Simulation summary

According to DFT (PBEsol), Sr2CuO3 in Immm (-2% biaxial strain in the (010) plane) has a lowest optical phonon frequency at Γ (imaginary shown as negative) of 123.7 cm⁻¹.
At the optB86b-vdW level, SrCu2O3 in Pmmn (-0.5% strain applied along the [001] axis) shows a computed band gap of 0.00 eV.